Calculated properties

We ran HSE06 (relaxed in HSE06) on chlorine interstitial defect in amorphous In-Ga-Zn oxide of metal composition In:Ga:Zn = 2:1:1 (at a site where it rests at charge -1 as a chloride ion, with Cl bonded to Zn at 2.30 Å, In at 2.74 Å, In at 2.85 Å, Fermi level at the conduction band minimum, against ½Cl2) (remark: a learned potential made the glass; not checked against measurements; one site in one model; includes a lasting rearrangement of the glass) and found that its formation energy in charge state -1 is -1.39 eV.

We ran r²SCAN+rVV10 on the band of the symmetric C-H stretch of CH2 bonded to two C (one mode per cell) at the reacting site after the step O-H* + Ru(EtCp)2 → O-Ru(EtCp)* + EtCpH on hydroxylated α-Al2O3(0001) (15.3 bridging OH/nm²) (1.4 nm² cell) (remark: such values missed their lab check in r2SCAN+rVV10; the product may have lower forms) and found that its band position (harmonic approximation) is 2977 1/cm, its anharmonic vibrational frequency in the Morse approximation is 2842 1/cm and its harmonic wavenumber after deuteration (H → D) is 2167 1/cm.

We ran HSE06 ΔSCF on r²SCAN geometries on the complex formed by an Y-on-La substitution and interstitial O (Y_La–O_i) in hexagonal lanthanum oxide (charge 0, on the O site with 6 La at 2.73 Å, atom: O with 1 O at 1.46 Å, 1 Y at 2.32 Å and 3 La at 2.49 to 3.12 Å, part of the defect) (remark: such values missed their lab check) and found that its O 1s core-level shift with respect to the site-averaged pristine bulk value is 2.89 eV.

When randomly placed F atoms on Si sites in TiSi2 (space group Fddd) (6.2 per 100 lattice sites, or 9% of the Si sites) is calculated with DFT-PBEsol (remark: many defects may have changed form on relaxing), the D_calc is 4.07 g/cm³ and the volume change relative to the perfect crystal with the same number of lattice sites (uncertainty at least 0.5 percentage points) is 0.9 %.

When vacancy-assisted Au migration in cubic ZrC (zirconium carbide) (space group #225) (on C's site, paired with a vacancy of C, rich limits set by the pure elements or spontaneous vacancies, ignoring other compounds) is calculated with PBEsol on r²SCAN geometries (remark: the same calculation in r2SCAN missed its lab check; diffusion in real samples may be far faster), the E_a for diffusion, equilibrium c_v, Zr-rich is 3.22 eV and the E_a for diffusion, equilibrium c_v, C-rich is 4.19 eV.

We ran DFT-HSE06 on a vanadium-on-Ga substitution in tetragonal GaAlSb2 (space group #115) (an ordered alloy) (remark: this method missed its lab check on levels) and found that its emission linewidth at 300 K for hole capture by the -1 charge state is 0.21 eV.

We ran rev-vdW-DF2//r²SCAN+rVV10 on GaN(10-10), bare before modification, with each of 2.0 N per nm² replaced by 3 F (0.99 nm² cell) and found that its vacuum-level shift ΔE_vac from the unmodified surface, with the slab-interior potential as reference is 2.32 eV.

We ran PBE0-D3(BJ)/SMD//B3LYP-D4 with no outer waters on [VO2(H3PO4)(H2O)3]⁺(aq) + H3PO4(aq) ⇌ [VO(H2PO4)(H3PO4)(OH)(H2O)2]⁺(aq) + H2O (ligand, in any protonation state: phosphate) (remark: not checked against measurements, and ωB97M-V/SMD's mean absolute error on binding constants is 9.3 log units) and found that its logarithm of the equilibrium constant (log_10 K) at 25 °C is 5.7.

We ran rev-vdW-DF2 on TiCl4 adsorbed on Al-terminated γ-TiAl(110) precovered with 8.8 CH3 per nm² (1.37 nm² cell) (remark: the surface itself rearranges; the layer rearranges into a higher form than its reference, and a lower one may exist; the layer has a lower arrangement that the search missed; the search may have missed a lower arrangement of the layer; may include a further rebuilding of the surface; the layer is metastable) and found that its net Bader charge of the adsorbate is -1.63 e, its adsorption-induced work function shift Δφ is -0.04 eV and its highest harmonic vibrational frequency of the adsorbate is 367 1/cm.

We ran LAK on r²SCAN geometries on a Zn atom (bonded to 4 O; 3.43 Å from the defect) at interstitial H (charge -1; as a hydroxyl; nearest metals In at 2.5 Å, Zn at 2.6 Å, In at 2.7 Å, In at 2.7 Å and Zn at 2.8 Å) in amorphous In-Ga-Zn oxide (In:Ga:Zn = 1:2:1) (remark: such values missed their lab check; a learned potential made the glass; it may ionize in a larger cell; metals trap two of the electrons, and in HSE06 such forms are almost never as stable as charge +1; includes a lasting rearrangement of the glass) and found that its nuclear quadrupole coupling constant C_Q of ⁶⁷Zn is 36.9 MHz.

We ran ωB97M-V//ωB97X-D3(BJ) on the gas-phase dissociation V(OH)(OEt)3 → V(OEt)3 + OH (remark: not checked against measurements) and found that its bond dissociation energy D_0 is 3.86 eV.

We ran DFT-r2SCAN on an O atom (bonded to 4 Zn; 3.70 Å from the defect) at an O vacancy holding two H (charge +2; as one H on metal and a hydroxyl; the missing O was bonded to 1 Ga and 3 Zn; nearest metals Ga at 1.7 Å, Zn at 2.1 Å, Zn at 2.1 Å, Zn at 2.3 Å and Zn at 3.4 Å) in amorphous Ga-Zn-O with Ga:Zn = 1:5 (remark: not checked against measurements; a learned potential made the glass; without the cell's charged background, about 0.2 eV higher per unit of positive charge; with the core hole its sign may differ) and found that its initial-state O 1s core-level shift (CLS) from the mean O binding energy in the defect-free film is 0.43 eV and its defect-induced initial-state shift in the O 1s binding energy of the same atom is 0.14 eV.

When a single Nb adatom on bare NiAl(110) (unreacted with the surface) is calculated with RPBE (remark: the same calculation in r2SCAN+rVV10 missed its lab check), the single-atom adsorption strength relative to the gas-phase atom (higher = more strongly bound) is 3.92 eV.

When CH3CH2I* → CH2CH2I* + H* on Mo(110) already carrying 1.7 × 10¹⁴ C6H6/cm² (1.75 nm² cell) is calculated with harmonic transition-state theory on RPBE//rev-vdW-DF2 (remark: the saddle is mainly another motion than the bond's breaking; may be too fast, as any rise to the separated fragments isn't counted; a reactant or product has no intact minimum; further bonds break past the saddle), the log10 of the forward rate constant in s⁻¹ at 200 °C is 11.6, the log10 of the forward rate constant in s⁻¹ at 300 °C is 11.8 and the log10 of the forward rate constant in s⁻¹ at 400 °C is 11.9.

We ran rev-vdW-DF2 on the reaction Al(acac)(CH3)2* → Al(acac)(CH3)* + CH3* on Al/Cu-terminated η2-CuAl(001) (axes b < c < a) (acac: acetylacetonate) (remark: this method missed its lab check) and found that its activation energy from the adsorbed reactant is 0.36 eV and its E_TS relative to the gas-phase reactant is -1.85 eV.

We ran HSE06-D3(BJ)//r²SCAN+rVV10 on the etch step (*Ge)(*Si)(*SiH)GeH + HCl(g) → (*Ge)(*Si)GeHCl + *SiH2 (HCl breaking the Ge-Si dimer bond) on H/Si0.5Ge0.5(100)-(2×1) at a coverage of one H on each dimer atom (at the Ge that starts bonded to H at 1.54, Si at 2.40, Si at 2.46 and Ge at 2.44 Å, whose 2.46 Å bond breaks, 1.22 nm² cell) (remark: not checked against measurements; one random arrangement of the alloy) and found that its E_ads of the reactant (negative if bound) is -0.25 eV and its relative energy of the product (separated reactants = 0) is -0.69 eV.

We ran TASK on r²SCAN geometries on cubic BN (F-43m) with a 1.56% Si fraction on the N sublattice (1.3×10²¹ cm⁻³) (periodic array of neutral dopants, at the undoped r2SCAN lattice, site symmetry 3m, no spin-orbit coupling) (remark: not checked against measurements; another form is close in energy, and other methods may prefer it; other states lie between the host-like edges) and found that its calculated change in the gap between the host-like VBM and CBM on doping is 0.172 eV.

When an O atom (bonded to 1 Ga and 2 Zn; 3.48 Å from the defect) at an O vacancy (charge 0; the missing O was bonded to 1 Ga and 2 Zn; nearest metals Ga at 1.5 Å, Zn at 1.5 Å, Zn at 1.9 Å, Ga at 3.0 Å and Zn at 3.3 Å) in amorphous Ga-Zn-O with Ga:Zn = 1:2 is calculated with HSE06 on r²SCAN geometries (remark: such values missed their lab check; a learned potential made the glass; the sign means little, as η is near 1), the ¹⁷O QCC (C_Q) is 4.63 MHz.

We ran LAK on r²SCAN geometries on an O atom (bonded to 1 In and 3 Zn; 3.21 Å from the defect) at an O vacancy holding one H (charge +1; as H on metal; the missing O was bonded to 2 In and 2 Zn; nearest metals Zn at 1.9 Å, In at 2.1 Å, In at 2.2 Å, Zn at 2.3 Å and Zn at 3.0 Å) in amorphous In-Zn oxide (In:Zn = 1:1) (remark: such values missed their lab check; a learned potential made the glass) and found that its ¹⁷O QCC (C_Q) is 2.68 MHz.

When polar o-HfO2 co-doped on the cation sublattice with Y (3.12%) and V (3.12%) (stress-free, one quasi-random Hf30YVO64 cell, uniform polarization reversal with the polar and spacer layers swapping roles) is calculated with r²SCAN+rVV10 (remark: not checked against measurements), the energy difference between the reversed and initial states at fixed dopant positions is -0.6 meV per formula unit and the spontaneous polarization P_s (half the switched charge along c) is 49.9 μC/cm2.

We ran r²SCAN+rVV10 on clean NiO(100) with adsorbed SiH2Cl2 (coverage 0.73 per nm², intact) (remark: no Hubbard U) and found that its shortest Cl_ads–Ni_surf bond distance is 2.33 Å, its shortest Si_ads–O_surf bond distance is 1.68 Å, its largest change in Si-Cl bond length on adsorption is 0.279 Å and its largest change in Si-H bond length on adsorption is 0.003 Å.

When the band of the antisymmetric deformation of CH3 bonded to two Rh (the higher in wavenumber of 2 such; one mode per cell) at the reacting site after the step OMe* → O* + CH3* (earlier: OMe is adsorbed alone) on uncovered (111) face of rhodium (1.0 nm² cell) is calculated with DFT-PBEsol (remark: such values missed their lab check in r2SCAN+rVV10; the product may have lower forms), the band position (harmonic approximation) is 1385 1/cm.

When the etch step (*Si)2(*SiH)Si• + HCl(g) → (*Si)2(*SiH)SiCl + H(g) (the dangling bond taking Cl from HCl) on Si(100)-(2×1), with one H on each dimer atom (1.18 nm² cell) is calculated with transition-state theory on HSE06-D3(BJ)//r²SCAN+rVV10 (remark: this method missed its lab check on barriers; semilocal DFT tends to lower or remove radicals' barriers), the log₁₀[r(1 Torr, 25 °C)/s⁻¹] for reaction from the gas phase (r per free site) is -5.2, the log₁₀[r(1 Torr, 250 °C)/s⁻¹] for reaction from the gas phase (r per free site) is -1.3, the log₁₀[r(1 Torr, 600 °C)/s⁻¹] for reaction from the gas phase (r per free site) is 1.1, the log10 of the rate constant in s⁻¹ for reaction from the adsorbed state at 25 °C is -0.4, the log10 of the rate constant in s⁻¹ for reaction from the adsorbed state at 250 °C is 5.4 and the log10 of the rate constant in s⁻¹ for reaction from the adsorbed state at 600 °C is 8.5.

When an O atom (bonded to 2 In and 1 Ga; 2.90 Å from the defect) at an O vacancy holding one H (charge +1; as H on metal; the missing O was bonded to 1 In and 2 Ga; nearest metals Ga at 1.9 Å, In at 2.3 Å, Ga at 2.8 Å, In at 3.5 Å and In at 3.6 Å) in amorphous In-Ga-O with In:Ga = 1:1 is calculated with DFT-r2SCAN (remark: not checked against measurements; a learned potential made the glass; without the cell's charged background, about 0.2 eV higher per unit of positive charge; with the core hole its sign may differ), the initial-state O 1s core-level shift (CLS) from the mean O binding energy in the defect-free film is 0.20 eV and the defect-induced initial-state shift in the O 1s binding energy of the same atom is -0.09 eV.

We ran DFT-r2SCAN on diffusion of the pair of substitutional Sn and a vacancy on Cu sites along the (211) twin boundary in θ-CuAl2 (remark: not checked against measurements; the defect's lowest form includes an antisite, and might come apart) and found that its segregation energy relative to the same defect in bulk CuAl2 (negative = favourable) is -0.65 eV.

We ran PBEsol on r²SCAN geometries on a Be-on-N substitution (Be_N) in tetragonal TiTaN2 (space group #141) (an ordered alloy) (remark: not checked against measurements) and found that its defect formation energy of dissolved Be, chemical potentials set by bulk Be and N2 is 4.34 eV.

We ran DFT-HSE06 on interstitial H near the interface of Al2O3 on Si(001) (1.0 Å into the amorphous Al2O3 from interface 2, the lower (001) face of Si against Al2O3, bonded to 1 O at charge +1, bonded to 1 Si at charge -1) (remark: one site in one model; one charge is only metastable; its rebonding leaves an atom further out short of a bond; its depth differs with its charge; this method missed its lab check) and found that its ε(0/-1) − E_VBM, Si is -0.36 eV, its energy from the 0/-1 defect level up to the conduction band minimum of silicon is 1.48 eV, its (0/-1) charge transition level above the VBM of amorphous Al2O3 is 2.99 eV and its trap depth below the conduction band of amorphous Al2O3, 0/-1 transition is 2.45 eV.

We ran RPBE//rev-vdW-DF2 on the reaction Ru(C2H5)Cp(CO)2* → Ru(C2H5)(CO)2* + (Cp)* on Ru(0001) precovered with 5.0 C2H5 per nm² (1.59 nm² cell) (remark: the layer rearranges into a higher form than its reference, and a lower one may exist; the search may have missed a lower arrangement of the layer; only an estimate, as no saddle converged) and found that its E_TS relative to the gas-phase reactant is 3.69 eV.

We ran DFT-HSE06 on vanadium (V, which isn't a vacancy) on Zr's site in monoclinic ZrO2 (space group P21/c) (charge -2, spin 3/2, about C1 symmetry, nucleus: O with 3 Zr at 2.08 to 2.15 Å, 2.71 Å from the atom with the most spin) and found that its integrated p spin density inside the atomic PAW sphere is 0.010 electrons.

We ran DD-RSH-CAM on a Nb-on-Al substitution (Nb_Al) in monoclinic YAl3N4 (space group #8) (an ordered alloy, on the 2a site with 4 N neighbours at a mean 1.95 Å) and found that its Nb–N nearest-neighbour bond length for charge +2 is 1.88 Å, its niobium displacement from the lattice site in the +2 charge state is 0.14 Å, its Nb–N nearest-neighbour bond length for charge +1 is 2.00 Å, its niobium displacement from the lattice site in the +1 charge state is 0.24 Å, its Nb–N nearest-neighbour bond length for charge 0 is 2.09 Å and its niobium displacement from the lattice site in the 0 charge state is 0.26 Å.

We ran HSE06 on r²SCAN geometries on an In atom (bonded to 6 O; 3.76 Å from the defect) at interstitial H (charge -1; as H on metal; nearest metals In at 1.7 Å, Ga at 2.4 Å, Ga at 2.9 Å, In at 2.9 Å and In at 3.2 Å) in amorphous In-Ga-Zn-O (In:Ga:Zn = 3:1:1) (remark: such values missed their lab check, which had only other elements; a learned potential made the glass; usually not the lowest form at this charge) and found that its ¹¹⁵In quadrupolar coupling constant C_Q is 172 MHz.

We ran HSE06-D3(BJ) on r²SCAN+rVV10 geometries on parallel-stacked bilayer GaS halfway between the AbbA BccB and AbbA CaaC stackings (under a vertical pressure of 8 GPa, sites lettered from the bottom, anions in capitals) (remark: not checked against measurements; sensitive to the layer spacing, which this method didn't relax) and found that its enthalpy (energy) relative to the AbbA BccB stacking is 78.30 meV per unit cell.